Q: What does HSE06 at r2SCAN's lattice give for N on C's site next to a vacancy of C in C (Fd-3m) (charge +1, C3v symmetry, atom: the defect's N, with 3 C as neighbours)?
A: The Einstein frequency along the stiffest axis (all other atoms fixed) is 935 cm-1.

Q: What does PBEsol at r2SCAN's lattice give for Si on Al's site next to a vacancy of O in θ-Al2O3 (C2/m) (charge 0, at a 3-fold site of O, C1 symmetry, atom: the defect's Si, with 3 O and 1 Al as neighbours)?
A: The Einstein frequency along the stiffest axis (all other atoms fixed) is 521 cm-1.

Q: What does r2SCAN meta-GGA give for N(O)–N(O) in A-type La2O3 (charge +4, at a 4-fold site of O, Ci but nearly C2h symmetry, atom: one of the defect's two N, with 1 N and 4 La as neighbours)?
A: The Einstein frequency along the stiffest axis (all other atoms fixed) is 1594 cm-1, the Einstein-oscillator wavenumber ν̃_E for one atom vibrating along its second-stiffest axis in an otherwise rigid lattice is 361 cm-1 and the Einstein-oscillator wavenumber ν̃_E for one atom vibrating along its axis of smallest force constant in an otherwise rigid lattice is 142 cm-1.

Q: What does r2SCAN meta-GGA give for Ca(Al)–H(i) in wurtzite AlN (charge 0, Cs symmetry, atom: the defect's H, with 1 N as neighbours)?
A: The Einstein frequency along the stiffest axis (all other atoms fixed) is 3270 cm-1, the Einstein-oscillator wavenumber ν̃_E for one atom vibrating along its second-stiffest axis in an otherwise rigid lattice is 1016 cm-1 and the Einstein-oscillator wavenumber ν̃_E for one atom vibrating along its axis of smallest force constant in an otherwise rigid lattice is 957 cm-1.

Q: What does PBEsol at r2SCAN's lattice give for a pair made of C-site F and Si-site vanadium in 4H-CSi (4H polytype, charge +3, Cs symmetry, atom: the defect's F, with 3 Si as neighbours)?
A: The Einstein frequency along the stiffest axis (all other atoms fixed) is 271 cm-1.

Q: What does r2SCAN meta-GGA give for Ga(As)–N(As) in ZB AsGa (charge -2, Cs symmetry, atom: the defect's N, with 4 Ga as neighbours)?
A: The Einstein frequency along the stiffest axis (all other atoms fixed) is 468 cm-1, the Einstein-oscillator wavenumber ν̃_E for one atom vibrating along its second-stiffest axis in an otherwise rigid lattice is 439 cm-1 and the Einstein-oscillator wavenumber ν̃_E for one atom vibrating along its axis of smallest force constant in an otherwise rigid lattice is 399 cm-1.

Q: What does r2SCAN meta-GGA give for Al on Ge's site next to interstitial H in α-quartz GeO2 (P3121) (charge 0, C1 symmetry, atom: the defect's Al, with 4 O as neighbours)?
A: The Einstein frequency along the stiffest axis (all other atoms fixed) is 607 cm-1, the Einstein-oscillator wavenumber ν̃_E for one atom vibrating along its second-stiffest axis in an otherwise rigid lattice is 581 cm-1 and the Einstein-oscillator wavenumber ν̃_E for one atom vibrating along its axis of smallest force constant in an otherwise rigid lattice is 398 cm-1.

Task: estimate the PBEsol at r2SCAN's lattice result for N(O)–Ta(Zr) in m-O2Zr (charge -1, at a 4-fold site of O, C1 symmetry, atom: the defect's N, with 1 Ta, 3 Zr and 1 O as neighbours).
Answer: Einstein frequency along the stiffest axis (all other atoms fixed) 611 cm-1

Q: What does r2SCAN meta-GGA give for C on B's site next to O on N's site in h-BN (P63/mmc) (at the measured lattice, charge 0, Cs symmetry, atom: the defect's C, with 2 N as neighbours)?
A: The Einstein frequency along the stiffest axis (all other atoms fixed) is 894 cm-1, the Einstein-oscillator wavenumber ν̃_E for one atom vibrating along its second-stiffest axis in an otherwise rigid lattice is 852 cm-1 and the Einstein-oscillator wavenumber ν̃_E for one atom vibrating along its axis of smallest force constant in an otherwise rigid lattice is 575 cm-1.

Q: What does r2SCAN meta-GGA give for Ti on Hf's site next to interstitial H in HfZrO4 (Pc) (polar orthorhombic phase, Hf and Zr in alternate (001) planes, charge 0, C1 symmetry, atom: the defect's H, with 1 O, 1 Ti and 1 Zr as neighbours)?
A: The Einstein frequency along the stiffest axis (all other atoms fixed) is 3514 cm-1, the Einstein-oscillator wavenumber ν̃_E for one atom vibrating along its second-stiffest axis in an otherwise rigid lattice is 874 cm-1 and the Einstein-oscillator wavenumber ν̃_E for one atom vibrating along its axis of smallest force constant in an otherwise rigid lattice is 748 cm-1.